Calculated properties

SrAg2Au (R3m) by DFT-r2SCAN → states at Fermi level with spin-orbit coupling 0.32 per eV per atom
RhPd2Pt2 (R-3m) by DFT-r2SCAN → states at Fermi level with spin-orbit coupling 1.35 per eV per atom
Ta4Fe4Si7 (I4/mmm) by DFT-r2SCAN → states at Fermi level with spin-orbit coupling 0.42 per eV per atom, cohesive energy with spin-orbit coupling 5.87 eV/atom
TbIrSi (Pnma) by DFT-r2SCAN → states at Fermi level with spin-orbit coupling 0.36 per eV per atom
Sr2Ta2O5N (P4/mmm) by DFT-r2SCAN → states at Fermi level with spin-orbit coupling 0.18 per eV per atom
Ta4Nb5Mo (P4/mmm) by DFT-r2SCAN → states at Fermi level with spin-orbit coupling 1.23 per eV per atom
FeIr5Al4 (P4/mmm) by DFT-r2SCAN → states at Fermi level with spin-orbit coupling 0.20 per eV per atom, cohesive energy with spin-orbit coupling 5.94 eV/atom
PtVS2 (P63/mmc) by DFT-r2SCAN → states at Fermi level with spin-orbit coupling 0.33 per eV per atom, cohesive energy with spin-orbit coupling 4.72 eV/atom
CaCu9Sn4 (I4/mcm) by DFT-r2SCAN → states at Fermi level with spin-orbit coupling 0.19 per eV per atom
HfMoCu (P4/nmm) by DFT-r2SCAN → states at Fermi level with spin-orbit coupling 0.43 per eV per atom
MgZrPt2Bi2 (I-42d) by DFT-r2SCAN → states at Fermi level with spin-orbit coupling 0.03 per eV per atom
Ti2Fe2IrPtGa2 (P-4m2) by DFT-r2SCAN → states at Fermi level with spin-orbit coupling 0.28 per eV per atom
Cu2HgSnTe2S2 (Fmm2) by r²SCAN+rVV10 → states at Fermi level with spin-orbit coupling 0.03 per eV per atom
RuPt2Au (R-3m) by DFT-r2SCAN → states at Fermi level with spin-orbit coupling 1.02 per eV per atom
Tl3CaPu2Te6 (C2/m) by r²SCAN+rVV10 → states at Fermi level with spin-orbit coupling 0.37 per eV per atom
Ti2PdSn (I4/mmm) by DFT-r2SCAN → states at Fermi level with spin-orbit coupling 0.67 per eV per atom